Computed values

compound  space group  theory  remark  magnetization M [μB/atom]
W2GeSi3  Pmma, orthorhombic  DFT-r2SCAN  -  0.00
In2CuAsSe2  I-4m2, tetragonal  r2SCANh  -  0.00
GeW2O7  C2, monoclinic  r2SCAN+U+rVV10  the magnetic order is undecided  0.20
Ta7Si  C2/m, monoclinic  DFT-r2SCAN  -  0.00
Fe2NbLiSiP  P4/nmm, tetragonal  DFT-r2SCAN  the magnetic order is undecided  0.85
BiInNb3  Pmma, orthorhombic  r2SCAN+rVV10  -  0.00
LiB3O5  P21  DFT-r2SCAN  -  0.00
Sn2NiO5  P21/c, monoclinic  r2SCAN+U+rVV10  -  0.00
HfTi3O5  Cm  r2SCAN+U  -  0.00
Al5Fe2Ge3  Cm, monoclinic  DFT-r2SCAN  -  0.00
CuPdMg  P3m1, trigonal  DFT-r2SCAN  -  0.00
NiY2SrO5  C2/c, monoclinic  r2SCAN+U  -  0.00